First-principles data

With r2SCAN meta-GGA, we obtain for triclinic Zn3MgCd2S6 in P1 a harmonic mean of the directional hole effective masses of 0.440 m_e, a maximum phonon frequency at Γ (simulation cell) of 366.0 cm^-1 and an energy relative to the composition-weighted average of CdZn2S3 and CdMg2S3 in their Cc forms of 4.695 meV per atom.
Calculations on trigonal Al3Ga3P5As in P3m1 with r2SCAN meta-GGA (remark: without LO-TO splitting) yield a highest Γ-point phonon frequency of 472 cm^-1.
Calculations on Ga5N2PAs2 in R3m with rev-vdW-DF2 yield an electronic DOS in a window of about ±0.2 eV centered on the Fermi energy of 0.080 states/eV per atom.
With r2SCAN meta-GGA, we obtain for tetragonal ordered Ba0.5Ca0.5MoN in P-4m2 (remark: doubtful: two programs disagree under PBEsol) a free-carrier plasma energy in the c direction of 2.024 eV and an out-of-plane (c-axis) ρλ product of 72.14 10⁻¹⁶ Ω m².
With r2SCAN meta-GGA, we obtain for hexagonal SrCa2Br6 in P-62m a formation energy from the elements of -2.4 eV/atom.
Calculations on monoclinic Ge3CO8 in C2 with GGA-PBEsol yield a formation energy from the elements of -1.5 eV/atom.
With GGA-PBEsol, we obtain for trigonal In6As5Sb in P3m1 an isotropic shear modulus μ (Hill approximation) of 23.72 GPa, a Hill Young's modulus EH of 61.86 GPa, a second-order elastic constant C11 of 85.59 GPa, a second-order elastic constant C12 of 40.26 GPa, a second-order elastic constant C13 of 29.59 GPa and a second-order elastic constant C33 of 103.3 GPa.
Calculations on orthorhombic LaCN2F in Cmcm with r2SCAN meta-GGA yield a formation energy from the elements of -1.9 eV/atom.
With r2SCANh, we obtain for tetragonal NbTl2FrS4 in I-42m (-0.8% uniaxial strain along [110]) a calculated energy gap of 3.4 eV.
Calculations on trigonal ordered AlAs0.25Sb0.75 in P3m1 with BEEF-vdW yield a mean atomic volume of 29 Å³ per atom.
With GFN1-xTB (tight binding), we obtain for tetragonal ordered In0.2Ga0.4Al0.4As in I-4m2 (-3% uniaxial strain along [110]) a lowest optical phonon frequency at Γ (imaginary shown as negative) of 24.04 cm^-1.
With r2SCAN meta-GGA, we obtain for tetragonal CuNb8 in I4/mmm a mean atomic volume of 17 Å³ per atom.
With HSE06 hybrid DFT, we obtain for tetragonal ZrYSb in P4/nmm a formation energy from the elements of -1.0 eV/atom.
Calculations on orthorhombic ordered In0.2Ga0.8P0.6As0.4 in Imm2 with HSE06 hybrid DFT yield a calculated energy gap of 1.7 eV.
Calculations on monoclinic ZnN6 in P21/c (-1.5% uniaxial strain along [010]) with rVV10 yield a calculated energy gap of 3.3 eV.
Calculations on trigonal PdCo4Fe in P3m1 with GGA-PBEsol yield a mean atomic volume of 11 Å³ per atom.
With GGA-PBEsol, we obtain for trigonal TlLiS in P3m1 (+2.25% shear strain between [0001] and [1-100]) a strain energy Es of 0.176 meV per atom and a τ of 0.111 GPa.
With GGA-PBEsol, we obtain for Y3InN in Pm-3m a lowest optical phonon frequency at Γ (imaginary shown as negative) of 114.0 cm^-1.
With GW (G₀W₀@PBE), we obtain for tetragonal HgNa2O2 in I4/mmm a calculated direct gap Eg,dir of 3.538 eV.
Calculations on SnSi7 in R3m (-2% biaxial strain in the (0001) plane) with r2SCAN meta-GGA yield an a-axis length of 3.864 Å, a c of 39.14 Å, a ρ_calc of 3.103 g cm⁻³, a ⟨dNN⟩ of 2.367 Å, a shortest Sn–neighbor distance in the first coordination shell of 2.486 Å and a maximum first-shell Sn–neighbour separation r_max of 2.588 Å.
With r2SCAN meta-GGA, we obtain for rhombohedral GaAlSrB2O7 in R3 (+3% biaxial strain in the (0001) plane, other dimensions held) a strain energy Es of 18.65 meV per atom and a mean in-plane stress σ∥ (positive = tensile) of 6.604 GPa.
Calculations on γ′-Ni4N with HSE06 hybrid DFT (remark: doubtful: the cells may be in different spin or electronic states, so their differences needn't come from the stated change) yield an electronic DOS in a window of about ±0.2 eV centered on the Fermi energy of 0.456 states/eV per atom, a spin polarisation in the vicinity of the Fermi level of -64.13 % and a maximum atom-resolved spin moment of 0.808 μ_B.
Calculations on Ti6HfV2In3 in Cmmm with r2SCAN meta-GGA yield a calculated energy gap of 0.0 eV.
Calculations on cubic Zn3Ge in Pm-3m with GGA-PBEsol yield a mean atomic volume of 15 Å³ per atom.
With optB88-vdW, we obtain for Sn2CN4 in Aea2 an electron band mass of 0.61 m_e.
With PET-OMAD-S (machine-learned potential), we obtain for Cu2InBS4 in I-4 a bulk modulus K of 92 GPa.
With WC, we obtain for orthorhombic Al4NP3 in Amm2 (remark: doubtful: it includes the strain energy of another functional's geometry) a formation energy from the elements of -0.6 eV/atom.
With r2SCAN meta-GGA, we obtain for rhombohedral RaPH in R3m a mean atomic volume of 27 Å³ per atom.
With SevenNet-0 (machine-learned potential), we obtain for rock-salt CrC a maximum phonon frequency at Γ (simulation cell) of 333.8 cm^-1.
With rVV10, we obtain for trigonal ordered Si0.5Ge0.5BiSe3 in P31m a harmonic mean of the directional hole effective masses of 0.277 m_e, an isotropic shear modulus μ (Hill approximation) of 13.05 GPa, a Hill Young's modulus EH of 33.96 GPa, a maximum phonon frequency at Γ (simulation cell) of 411.6 cm^-1, an energy relative to the composition-weighted average of SiBiSe3 and GeBiSe3 in their P-31m forms of -0.562 meV per atom and a VRH Poisson's ratio of 0.301.
With MS-PBEl, we obtain for L12 Ni3Cr (+2% uniaxial strain along [001], other dimensions held) an electronic DOS in a window of about ±0.2 eV centered on the Fermi energy of 0.965 states/eV per atom, an avg. Fermi velocity vF of 2.109 10⁵ m/s, a spin polarisation in the vicinity of the Fermi level of 76.51 %, a maximum atom-resolved spin moment of 2.665 μ_B, a strain energy Es of 3.247 meV per atom and a uniaxial stress (+ tensile, − compressive) of 5.283 GPa.
With DFT-LDA, we obtain for rhombohedral W3Mn3Si2 in R32 an electronic DOS in a window of about ±0.4 eV centered on the Fermi energy of 0.850 states/eV per atom.